freestanding Ga2O3 membrane with (001) faces and 6 cation layers, taken from the β polymorph (C2/m), Miller indices referred to a 12.2 × 3.0 × 5.8 Å cell, 2×1 surface cell, 2 NH3 adsorbed per 37 Å² cell on each surface / one-shot HSE06 on r2SCAN+rVV10 orbitals and geometries (remark: this method missed its lab check; sensitive to the arrangement of H; the k-mesh can miss a band edge) / ionisation potential from the bulk valence band maximum at the higher-vacuum-level face: 7.37 eV / E_vac − E_VBM(bulk) on the side with the lower vacuum level: 6.94 eV
elementary step *MoO2Cl2 + *Si(CH3)3 → *MoO2Cl + *SiCl(CH3)3 on the Mo(110) surface / r2SCAN+rVV10//rev-vdW-DF2 (remark: the same calculation in rev-vdW-DF2 missed its lab check) / E_a relative to separately adsorbed reactants: 2.55 eV
gas-phase reaction TaI5 + HF → TaFI4 + HI / PBE0-D3(BJ) (remark: not checked against measurements; the barrier from the reactants' complex may be much higher) / enthalpy of activation, ΔH‡, at T = 298 K for a single step, with separated reactants as the zero of enthalpy: 6.6 kJ mol⁻¹ / entropy of activation at 298 K and 1 bar (elementary step, from separated reactants): -139 J/(mol K)
gaseous ZrMeF2, name: difluoro(methyl)zirconium / CCSD(T)//ωB97X-D3(BJ) (remark: not checked against measurements) / vertical IP: 7.62 eV / adiabatic ionisation potential (AIP): 7.31 eV / vertical EA: 0.87 eV / adiabatic electron affinity: 0.95 eV / VDE of the anion: 0.97 eV
an extra Sn atom in amorphous W2N, relaxed from the largest voids, mean over sites / PBEsol on r2SCAN geometries (remark: the same calculation in r2SCAN missed its lab check; a learned potential made the glass; a lower path may be missing; the glass settled further at some sites; single hops understate the barrier to diffusion) / lowest barrier for a single hop: 2.86 eV / transition-state solution energy for the easiest hop, relative to bulk tin: 3.49 eV
gas-phase reaction Al(CH3CH(CH3)O)(N(CH3)2)2 → AlH(CH3CH(CH3)O)(N(CH3)2) + CH3NCH2 / transition-state theory on ωB97M(2)//PBE0-D3(BJ) with Lindemann falloff (remark: the same calculation in ωB97M-V missed its lab check on main-group rates) / log10 of the rate constant in s⁻¹ at 300 °C in 100 Pa of N2: -3.4
CH3 adlayer on the Ir(111) surface, surface cell area 1.03 nm² / r2SCAN+rVV10//rev-vdW-DF2 / integral adsorption energy per adsorbate at 10.7 nm⁻² (negative if bound): -1.69 eV
amorphous InGaZnO4 with 6.9 OH per nm², Si atom (bonded to 3 H and N, and to O of the surface) of intact adsorbed SiH3(NMe2), coverage 0.86 per nm² / r2SCAN ΔSCF on r2SCAN+rVV10 geometries (remark: its lab check passed, but had no case like this; one small patch, and a learned potential made the glass; the surface is metastable, as it has a lower form; partly dissociated, with a bond stretched by over 18%) / BE(Si 2p3/2) relative to E_vac of the surface prior to adsorption (single-line experimental calibration): 105.82 eV